Calculated properties

| Compound | System | Theory | Remark | Vacuum-level shift upon adsorption (vs. the adsorbate-free surface) [eV] |
|---|---|---|---|---|
| α-cristobalite SiO2(101) with 4.9 single silanols per nm² | adsorbed product of the step O-HfCl2(OH)* + H2O → O-HfCl(OH)2* + HCl (earlier: HfCl4 binds at O-H and loses Cl as HCl, then H2O replaces the grafted group's Cl with OH, releasing HCl), coverage 0.61 per nm² | r2SCAN on r2SCAN+rVV10 geometries | the product may have lower forms | -0.34 |
| bare (-111) surface of monoclinic HfO2 | intact adsorbed HfCl4, surface coverage 0.76 nm⁻² | r2SCAN on r2SCAN+rVV10 geometries | partly dissociated, with a bond stretched by over 18% | 0.83 |
| surface-hydroxylated (0001) α-Al2O3 (areal density of bridging OH = 15.3 nm⁻²) | adsorbed product of the step O-H* + SiPh(OMe)3 → O-SiPh(OMe)2* + MeOH, surface coverage 0.73 nm⁻² | r2SCAN on r2SCAN+rVV10 geometries | the product may have lower forms | -0.14 |